{"formula": "oxygen interstitial (O_i) in the vicinity of the SiO2–4H-SiC(11-20) interface", "case": "0.0 Å into the amorphous SiO2 from interface 1, bonded to 3 Si at charge +2, bonded to 2 Si at charge -2", "xc": "HSE06", "remark": "one site in one model; the defect moves or rebonds away from this site", "integrated spin density in charge state -2 [Bohr magnetons]": 0.00, "d(O–Si), shortest bond of the O atom, q = -2 [Å]": 1.575, "IAO charge on the oxygen atom (q = -2) [e]": -0.90}